First-principles data

InGa2P3 (Cmc21) / GFN1-xTB (tight binding) / volume 23.4 Å³ per atom
Sc3ZnO (P6_3/m) / PBEsol (remark: doubtful) / resistivity from phonons at 300 K (in the basal plane) 156.0 μΩ cm / resistivity from phonons at 300 K (along c) 141.4 μΩ cm / electron-phonon coupling constant λ 0.454 / electrons' mean free path at 300 K 1.696 nm
FrRbAg2Te2 (P-3m1) / r2SCANh / theoretical band gap 1.37 eV
CdV2O6 (C2/m) / HSE06 / theoretical band gap 4.07 eV
orthorhombic germanium(II) telluride, +3% biaxial strain in the (001) plane / rVV10 / theoretical smallest direct gap 0.818 eV
In2CuGa3O6 (C2/m), +3% biaxial strain in the (001) plane / MACE-MPA-0 (machine-learned potential) / energy relative to the unstrained cell 18.58 meV/atom / mean in-plane stress, positive in tension 7.228 GPa
Sc3In3Ga2N8 (P2/m), -2.4% biaxial strain in the (010) plane / PBEsol (remark: without LO-TO splitting) / highest zone-center phonon frequency 657 cm⁻¹
Zn2Hg2SSeTe2 (Cmm2) / HSE06 / theoretical band gap 0.69 eV
PdTl2Cl6 (Fm-3m) / HSE06 (remark: without LO-TO splitting) / highest zone-center phonon frequency 347 cm⁻¹
AgCd2GaSe4 (I-42m) / optB88-vdW (remark: doubtful: the gap is so narrow that the bands may be inverted) / hole mass (harmonic mean over directions) 0.090 m_e
A15 vanadium-gallium (Pm-3n) / PET-MAD-S 1.6 (machine-learned potential) (remark: without LO-TO splitting) / highest zone-center phonon frequency 251 cm⁻¹
PtCu3 (R-3m), on the lattice of PtNi3 / EAM (force field) (remark: without LO-TO splitting) / highest zone-center phonon frequency 296 cm⁻¹
CdZn2S3 (I-4m2), -1.5% biaxial strain in the (001) plane / mBJ / theoretical smallest direct gap 3.136 eV
TiNb3 (Fm-3m), on the lattice of TiW3 / r²SCAN / mean distance to the nearest neighbour 2.740 Å / mean distance from the Nb site to its 8 nearest neighbours 2.740 Å
YRuZn (P-6m2) / r²SCAN / density of states within about 0.2 eV of the Fermi level 0.374 states/eV per atom / mean Fermi velocity 5.787 10⁵ m/s / Drude plasma energy (mean over directions) 4.493 eV / Drude plasma energy (in the basal plane) 4.555 eV / Drude plasma energy (along c) 4.366 eV / resistivity times mean free path, ρλ (mean over directions) 16.02 10⁻¹⁶ Ω m²
Mg3NBi (Pm-3m), at 15 GPa / PBEsol / lowest optical phonon at the zone centre (negative if imaginary) 176.3 cm⁻¹ / mean lattice thermal conductivity at 300 K 12.06 W/(m K) / mean lattice thermal conductivity at 300 K with a single isotope of each element 12.56 W/(m K)
Ca2Rh2Hg (Immm) / OFR2 / volume 21.1 Å³ per atom
AgCuF6 (P312), +3.6% shear strain between [11-20] and [1-100] / HSE06 (remark: doubtful: two programs disagree under PBEsol) / mean distance to the nearest neighbour 1.905 Å / shortest distance from F to its first shell of neighbours 1.882 Å / longest distance from F to its first shell of neighbours 2.068 Å
LiAg4F5 (I4/m) / r²SCAN / mean electron effective mass 0.66 electron masses
TaMoVCrC2 (P4mm) / r²SCAN / volume 11.4 Å³ per atom
In2CuAu (Amm2) / r²SCAN / formation energy -0.05 eV per atom
Ti2Pt2NiCuZn2 (P-4m2) / HSE06 / volume 14.0 Å³ per atom
Hf4C3N (Cmmm) / r²SCAN / formation energy -1.39 eV per atom
Ga2AsSb (P3m1) / r2SCAN+rVV10 / theoretical band gap 0.00 eV [observed: GaAs0.5Sb0.5 (alloy, F-43m): band gap = 0.81 eV]